Calculations on rhombohedral Y$_3$C$_2$ (space group R$\bar{3}$m) with MACE-MPA-0 (machine-learned potential) yield a volume of 22.1 Å3/atom.

Calculations on V2SnO6 (space group C2/c) with DFT (PBEsol) yield a volume of 11.2 Å3/atom.